Calculations on hexagonal germanium monohydride (GeH) (space group P6<sub>3</sub>/mmc, No. 194) with HSE06+D3 yield a calculated minimum direct band gap of 1.92 eV and a volumetric mass density of 3.02 g/cc. Calculations on orthorhombic BBr<sub>2</sub>H<sub>4</sub>Tl<sub>3</sub> (space group Imm2, No. 44) with r2SCAN+rVV10 yield a magnetic moment of 0.0 μ_B/atom.